DFT results

optB88-vdW run on ScSbSeTe2 [Cm], sheet, 1 layer (remark: doubtful) finished: electron affinity χ = 4.8 eV
hybrid DFT (HSE06) run on ordered Sc₀.₅Al₀.₅N, (112̄0) thin film, about 9 Å thick ({110} on the underlying cubic axes) finished: electron affinity χ = 2.2 eV
DFT-PBE run on monoclinic YNbO₄ [P2/c, #13], (001) face, 5.3 Å film finished: electron affinity χ = 2.9 eV
PBE+D3(BJ) run on orthorhombic Hg₂GeO₄ [Fddd, #70], ultrathin sheet, 1 layer finished: electron affinity χ = 4.4 eV
DFT-PBEsol run on monoclinic ordered Ga₀.₆Al₀.₄P₀.₈As₀.₂ [Cm, #8], (010) face, 7.8 Å film finished: electron affinity χ = 4.3 eV
vdW-DF-cx run on rock-salt NaI, (110) face, 4.5 Å film finished: electron affinity χ = 2.5 eV; vs observed: NaI (Fm-3m): electron affinity 1.5 eV
PBE+D3(BJ) run on Ga2TeSe [P3m1], sheet, 3 layers (remark: doubtful) finished: electron affinity χ = 3.9 eV
DFT-PBEsol run on In₂Ga₄Se₃S₃, ultrathin sheet (remark: doubtful) finished: electron affinity χ = 4.1 eV
HSE06@PBE run on orthorhombic ordered Mg₀.₂₅Zn₀.₇₅O [Amm2, #38], (010) face, 11.9 Å film finished: electron affinity χ = 6.1 eV
DFT-PBE run on Ga3AlAs4 [Cm], (010) surface, 8.2 Å film finished: electron affinity χ = 4.0 eV
PBE+D3(BJ) run on monoclinic WMo₂S₆ [Cm, #8], ultrathin sheet, 1 layer finished: electron affinity χ = 4.0 eV
DFT (LDA) run on orthorhombic Sb₂S₃ [Pnma, #62], ultrathin sheet, 2 layers finished: electron affinity χ = 4.5 eV